DFT results

HSE06 on r2SCAN geometries predicts that an In atom (bonded to 6 O at 2.14 to 2.26 Å) in amorphous InZnO_x (In/Zn = 2/1) (defect-free quenched configuration #4) (remark: such values missed their lab check, which had only other elements; a learned potential made the glass) has a ¹¹⁵In C_Q of 122 MHz.